- NbAlC (space group P4/nmm): PET-MAD-S 1.6 (machine-learned potential) (remark: doubtful: the cell is unstable against strain in DFT) elastic constant C44 79.70 GPa, isotropic Poisson ratio (VRH) 0.298, isotropic aggregate VP 7.352 km/s, transverse sound velocity vt of the polycrystalline aggregate 3.946 km/s, θD from the mean sound velocity 561.0 K
- YScIn2N4 (space group I4/mmm), at 8 GPa: PET-OMat-S+D3(BJ) (machine-learned potential) lowest q = 0 optical phonon frequency ν_opt (minus sign if imaginary) 115.3 1/cm
- CsMgAuSeS (space group C2/m, No. 12): r2SCAN+D4 effective mass of electrons 0.44 mₑ
- CuAuAl₂S₄ (space group I-4, No. 82): MVS direction-averaged hole mass mh (harmonic mean) 1.227 mₑ
- Nb₂PtAu (space group I4/mmm, No. 139): DFT-PBEsol elastic constant C13 188.5 GPa, elastic constant C33 348.0 GPa, elastic constant C44 144.7 GPa, Drude ħω_p (rms average over x, y and z) 6.215 eV, ab-plane unscreened plasma frequency 6.451 eV, Drude plasma energy ħω_p along the c axis 5.712 eV
- HgSbP (space group Cm, No. 8), -1.6% strain applied along the [010] axis: r2SCAN+D3(BJ) cell parameter a 6.410 Å, lattice constant b 3.634 Å, c-axis length 7.538 Å, density 6.956 g/cm^3, average nearest-neighbor distance 2.836 Å, smallest first-neighbour distance of mercury 3.398 Å
- YAuOSe (space group P4/nmm, No. 129): DFT-PBEsol (remark: without LO-TO splitting) ω_max(Γ) 502 1/cm
- Sr2Ca4TeSe5 (space group C2): MS0 volume per atom 29.3 Å^3/atom
- Si₂Se₃S (space group P2₁, No. 4): SCAN+rVV10 volume per atom 25.7 Å^3/atom
- FeIr₂Rh (space group I-4m2, No. 119), under 4 GPa pressure: DFT (r2SCAN) (remark: without LO-TO splitting) ω_max(Γ) 221 1/cm
- AuIn3P2Se2 (space group P-4m2): DFT (r2SCAN) volume per atom 26.7 Å^3/atom
- Sc2ZnO4 (space group R3m): rigid-ion Morse (force field) (remark: without LO-TO splitting) ω_max(Γ) 882 1/cm
- ZnSnTeO6 (space group P312): DFT-PBEsol effective mass of electrons 0.22 mₑ
- ScRhPt2 (space group P4/mmm), +2% uniaxial strain along [100]: HISS volume per atom 15.3 Å^3/atom
- Ag₃GaP₂O₈ (space group C2/m, No. 12): DFT-PBEsol effective mass of electrons 0.48 mₑ
- SrCu₂SiAs (space group I4mm, No. 107): DFT-PBEsol compression modulus 88 GPa
- BaNbNO₂ (space group P4mm, No. 99): SevenNet-0 (machine-learned potential) volume per atom 15.0 Å^3/atom
- Ca₃Ga₂O₆ (space group I4/mmm, No. 139), under 9 GPa pressure: r2SCAN+D3(BJ)-ATM static εr 21.5
- Cu₂InCoSe₄ (space group I-42m, No. 121): PET-OMat-S (machine-learned potential) elastic constant C44 29.27 GPa, isotropic Poisson ratio (VRH) 0.356, isotropic aggregate VP 4.145 km/s, transverse sound velocity vt of the polycrystalline aggregate 1.958 km/s, θD from the mean sound velocity 230.6 K
- LiS₈ (space group P-1, No. 2), under 1.5 GPa pressure: HSE06+D3(BJ) D(E) averaged from about 0.2 eV below to about 0.2 eV above EF 0.182 states/eV per atom
- Cd₂Pb₂STe₃ (space group P3m1, No. 156): DFT (r2SCAN) effective mass of electrons 0.49 mₑ
- Ca₃AlN₃ (space group P4/mmm, No. 123): DFT (LDA) D(E) averaged from about 0.2 eV below to about 0.2 eV above EF 0.271 states/eV per atom
- Ga₂Se₂Te (space group C2/m, No. 12): DFT-PBEsol D(E) averaged from about 0.4 eV below to about 0.4 eV above EF 0.478 states/eV per atom
- Rb₂KTcO₄ (space group I-4, No. 82), under 10 GPa pressure: DFT (LDA) volume per atom 15.4 Å^3/atom